With GGA-PBEsol, we obtain for substitutional In on the Ge site (In_Ge) in cubic AlGeTa6 in #200 (1-in-4 replacement) a substitution energy E_sub of 1.14 eV.
Calculations on substitutional P on the S site (P_S) (site 3 of 3) in monoclinic GeS5Sc6 in #12 (1-in-20 replacement) with r2SCAN+rVV10 yield a substitution energy E_sub of 0.70 eV.
With rev-vdW-DF2, we obtain for substitutional P on the As site (P_As) in tetragonal As2GaNi7 in #139 (1-in-10 replacement) (remark: doubtful: it includes the strain energy of another functional's geometry) a substitution energy E_sub of -0.95 eV.
With HSE, we obtain for Mg substituting for Tl in Tl2Pd3Se4 in Fmmm (1 in 8) (remark: doubtful: it includes the strain energy of another functional's geometry) a substitution energy E_sub of 0.78 eV.
With GGA-PBEsol, we obtain for substitutional Hf on the W site (Hf_W) in cubic MnRu2W in #225 (1-in-8 replacement) a substitution energy E_sub of -1.45 eV.
Calculations on substitutional Ni on the Al site (Ni_Al) in hexagonal AlPd2Y in #194 (1-in-8 replacement) with r2SCAN+rVV10 (remark: doubtful) yield a substitution energy E_sub of 1.59 eV.
Calculations on substitutional Au on the Mg site (Au_Mg) in trigonal Al4MgY in #164 (1-in-6 replacement) with r2SCAN+SOC yield a substitution energy E_sub of -0.18 eV.
Calculations on substitutional Au on the Cu site (Au_Cu) (site 1 of 4) in triclinic Cu4Pt5 in #1 (1-in-16 replacement) with r²SCAN yield a substitution energy E_sub of 0.40 eV.
With GGA-PBEsol, we obtain for Cu substituting for Ni in La5Ni2Al in Fmmm (1 in 8) a substitution energy E_sub of 0.36 eV.
With PET-MAD-S 1.6+D3(BJ) (machine-learned potential), we obtain for substitutional Mg on the Au site (Mg_Au) in trigonal Au3FrSe2 in #164 (1-in-18 replacement) a substitution energy E_sub of -1.38 eV.
With GGA-PBEsol, we obtain for substitutional Au on the Ag site (Au_Ag) (next to 4 Ag, 5 Co and 3 Cu) in monoclinic Ag2Co2Cu3 in #8 (1-in-10 replacement) a substitution energy E_sub of -0.40 eV.
Calculations on substitutional Ni on the Fe site (Ni_Fe) in tetragonal C2FeSc in #129 (1-in-8 replacement) with r²SCAN (remark: doubtful: it includes the strain energy of another functional's geometry) yield a substitution energy E_sub of -0.35 eV.